Mn-site Bi (Bi_Mn) in Cs₂MnBr₆ (Fm-3m) (1 in every 4 substituted) was studied in r2SCAN meta-GGA, where its lattice parameter a equals 10.84 Å, its doped-site bond distance d_avg, averaged over the 6 nearest neighbours equals 2.777 Å and its volumetric strain based on volume per atom equals 2.349 %.
Se-site C (C_Se) in cadmoselite (CdSe) (1 in every 18 substituted) was studied in r2SCAN meta-GGA, where its lattice parameter a equals 4.283 Å, its c-axis length equals 7.082 Å, its doped-site bond distance d_avg, averaged over the 4 nearest neighbours equals 2.305 Å and its volumetric strain based on volume per atom equals -2.581 %.
Ti₂TaFe (P4/mmm) was studied in r2SCAN meta-GGA, where its lattice parameter a equals 2.971 Å, its c-axis length equals 6.863 Å, its density equals 9.117 g/cc, its average nearest-neighbour interatomic distance equals 2.638 Å and its closest atom–atom distance equals 2.555 Å.
Within r2SCAN meta-GGA, Al-site Ga (Ga_Al) (12-fold site) in Al₃C (R-3m) (1 in every 21 substituted) is found to have a lattice parameter a of 3.054 Å, a c-axis length of 19.80 Å, a doped-site bond distance d_avg, averaged over the 12 nearest neighbours of 2.970 Å and a volumetric strain based on volume per atom of -0.085 %.